First-principles data

Within HSE, monoclinic Hg2Mg2S3Se [Pm] (remark: doubtful: it includes the strain energy of another functional's geometry) is found to have an excess enthalpy over a mechanical mixture of Pmn21 MgHgSe2 and Pmn21 MgHgS2 of 14.53 meV per atom.